crystal & space group & case & method & remark & result \\
\hline
Sr2NF & R-3m & - & r2SCAN+rVV10 & without LO-TO splitting & ω$_{max}$(Γ) 434 cm⁻¹ \\
AlBiTeO$_{6}$ & P$\bar{3}$1c, #163 & temperature: 300, carriers: holes, doping: 19 & r2SCAN & - & optical dielectric constant (AMSET input) 4.4; ε$_{static}$ as supplied to AMSET 22.6; effective polar-mode energy E$_{po}$ 48 meV; longitudinal elastic constant c$_{l}$ (input to AMSET) 259 GPa \\